First-principles data

Y6Rh2Al5InGe4 (Amm2) was studied in rev-vdW-DF2 (remark: doubtful: it includes the strain energy of another functional's geometry), where its energy of formation equals -0.86 eV/atom.

MoMn2S4Se2 (#156) was studied in r2SCAN+rVV10 (remark: doubtful), where its energy of formation equals -0.66 eV/atom.

Within SG4, Zn4Pb3Te7 (#8) (remark: doubtful: it includes the strain energy of another functional's geometry) is found to have an energy of formation of -0.19 eV/atom.

Ru3Nb2Ti3 (#65) was studied in PBEsol, where its energy of formation equals -0.43 eV/atom.

Ag5Pd (#65) was studied in PBEsol, where its energy of formation equals -0.04 eV/atom.

Co4FeW3 (#139) was studied in MACE-MPA-0 (machine-learned potential), where its energy of formation equals 0.04 eV/atom.

CO2 (carbon dioxide) (#62) was studied in RPA@r2SCAN, where its energy of formation equals -1.37 eV/atom.

Within SOGGA, Mg2Zn5O7 (Imm2) (Imm2 order with 48% unlike pairs) (remark: doubtful: it includes the strain energy of another functional's geometry) is found to have an energy of formation of -1.76 eV/atom.